Simulation summary

crystal & symmetry & case & theory & remark & result \\
\hline
Pt$_3$Al & Pmmn & - & r2SCAN meta-GGA & - & density of electronic states g(E) within roughly 0.2 eV on either side of the Fermi level 0.801 states/eV per atom \\
HgSe$_2$ & Fm$\bar{3}$m & - & DFT-LDA & - & density of electronic states g(E) within roughly 0.2 eV on either side of the Fermi level 0.849 states/eV per atom; average band velocity magnitude at E$_F$ 6.069 10⁵ m/s \\
W$_2$Mn$_4$GeSi & P4/mmm & - & r2SCAN meta-GGA & - & density of electronic states g(E) within roughly 0.2 eV on either side of the Fermi level 0.293 states/eV per atom; G$_H$ 129.6 GPa; Young's modulus (Voigt–Reuss–Hill average) 336.0 GPa; c$_{11}$ 454.1 GPa; c$_{12}$ 184.8 GPa; c$_{13}$ 174.0 GPa \\
EuCo4Sb3 & P4/mmm & - & PBEsol+U & - & density of electronic states g(E) within roughly 0.2 eV on either side of the Fermi level 0.737 states/eV per atom; spin polarisation of the electronic states near the Fermi level 9.06 %; highest spin moment of any atom 6.728 Bohr magnetons \\
Zn$_2$Al & C2/c & lattice parameters set to Ag$_2$Al values & DFT (PBEsol) & - & density of electronic states g(E) within roughly 0.2 eV on either side of the Fermi level 0.356 states/eV per atom \\
MoCu & Pmma & - & r²SCAN+SOC & - & density of electronic states g(E) within roughly 0.2 eV on either side of the Fermi level 0.684 states/eV per atom; average band velocity magnitude at E$_F$ 3.928 10⁵ m/s \\
PtNi$_2$Si$_6$ & I4/mmm & - & DFT (PBEsol) & - & density of electronic states g(E) within roughly 0.2 eV on either side of the Fermi level 0.306 states/eV per atom \\
Zn3Sn5 & Pmmm & - & r2SCAN meta-GGA & doubtful & density of electronic states g(E) within roughly 0.2 eV on either side of the Fermi level 0.389 states/eV per atom \\
Nb$_3$GeN & Cmcm & - & r2SCAN meta-GGA & - & density of electronic states g(E) within roughly 0.2 eV on either side of the Fermi level 0.443 states/eV per atom \\
Fe$_2$CoNi$_4$ & Imm2 & - & DFT (PBEsol) & - & density of electronic states g(E) within roughly 0.2 eV on either side of the Fermi level 0.963 states/eV per atom; spin polarisation of the electronic states near the Fermi level -63.75 %; highest spin moment of any atom 2.632 Bohr magnetons \\
Pu$_2$Pt$_2$In & P4/mbm & - & DFT-LDA & not the ground state & density of electronic states g(E) within roughly 0.2 eV on either side of the Fermi level 3.146 states/eV per atom; spin polarisation of the electronic states near the Fermi level 82.92 %; highest spin moment of any atom 4.586 Bohr magnetons \\
AgNi2VS4 & P-42m & +2% biaxial strain in the (001) plane & DFT-LDA & doubtful: the smearing may have much effect on the result & density of electronic states g(E) within roughly 0.2 eV on either side of the Fermi level 1.138 states/eV per atom; highest spin moment of any atom 0.000 Bohr magnetons \\